Calculated properties

crystal; symmetry; theory; remark; E_f [eV atom⁻¹]; experimental value
Ir6 Rh1 Ti1; Fm-3m, no. 225; MS-B86bl; -; -0.4; -
Ca2 Cu1 Ni2; Immm, no. 71; AM05; -; -0.1; -
Cs3RbAu2HCl; Pm; HSE06 hybrid DFT; -; -0.7; -
Cu4 Mg4 Sb1 Sn3; P-43m, no. 215; DFT (PBEsol); -; -0.2; -
Ca1 Mg1 O6 W1 Y1; Cm, no. 8; HSE06 hybrid DFT; -; -2.7; -
La1 Na1 O1 S1; P4/nmm, no. 129; HSE06 hybrid DFT; -; -2.5; -
Mo1 Nb1 P4 Ta2; Pmm2, no. 25; DFT (PBEsol); -; -1.0; -
Cr1 Pt6 V2 W3; C2/m, no. 12; DFT (PBEsol); not the ground state; -0.3; -
Mo3 Nb5; Pmm2, no. 25; PET-OMat-S (machine-learned potential); -; -0.1; -
Nb2VZn; P4/mmm; rSCAN; doubtful: it includes the strain energy of another functional's geometry; 0.0; -
Al4 N3 P1; P-43m, no. 215; AM05; -; -1.0; -
TlHSnF6; P1; r2SCAN meta-GGA; doubtful: it includes the strain energy of another functional's geometry; -2.3; -
RbInS2; I4/mcm; AM05; -; -0.9; -
φ-AgIn2; -; DFT-LDA; doubtful: it includes the strain energy of another functional's geometry; 0.0; -
Cu1 Nb3 Ru2; P4/mmm, no. 123; rev-vdW-DF2; doubtful: it includes the strain energy of another functional's geometry; -0.1; -
Ag1 Ge1 In2 Sr1; I4mm, no. 107; r2SCAN meta-GGA; -; -0.4; -
SrPtGa2Si; I4mm; optB88-vdW; -; -0.7; -
Al2 Ga4 P1 Sb5; P3m1, no. 156; r2SCAN meta-GGA; -; -0.2; -
Cd2 Se3 Te1 Zn2; Cm, no. 8; PET-OMAD-S (machine-learned potential); -; -0.5; -
half-Heusler TaPtGa; -; SCAN; -; -0.9; -
LiInS2 (lithium indium disulfide); R-3m, no. 166; MACE-MPA-0 (machine-learned potential); -; -0.9; -
Cs2SeCl4Br2; I4/mmm; HSE06 hybrid DFT; -; -1.2; -
BeH2 (beryllium dihydride); I-42d, no. 122; DFT (PBEsol); -; -0.1; BeH2 (phase not stated): formation enthalpy -4.6 kcal/mol (298.15 K)
C40 chromium disilicide; -; HSE06 hybrid DFT; -; -0.1; formation enthalpy -24 kcal/mol (C40)